Calculated properties

Formula	Space group	Case	Method	Remark	Result
CaYRh4Sn2	P-6m2	-	PET-OMat-S (machine-learned potential)	-	bulk modulus 83 GPa
Ag2MnAlS4	I-4	neutral Ag vacancy (VAg) (site 1 of 2), cell size N_atoms = 32	HSE06	doubtful: the average over energy may be far from the value at the Fermi level itself, and can even change the other way	density of states within about 0.4 eV of the Fermi level 0.294 states/eV per atom
CsLiTiF6	P312	(11-20) surface, 10.6 Å film	HSE06	-	surface energy 0.47 J/m2
TiGa2F8	C2/m	-	r²SCAN+SOC	doubtful: it includes the strain energy of another functional's geometry	formation energy -3.03 eV/atom